α-cristobalite SiO2(101) surface with 4.9 single silanol groups per nm², band of the Si-O stretch of OH bonded to Hf and Si (one mode per cell) at the reacting site before the step O-HfBr3* + H2O → O-HfBr2(OH)* + HBr (earlier: HfBr4 binds at O-H and loses Br as HBr), simulation cell of 1.6 nm² | rev-vdW-DF2 (remark: not checked against measurements; less sure, as it couples to atoms that were held) | infrared intensity (per cell, field normal to the surface) 38 km/mol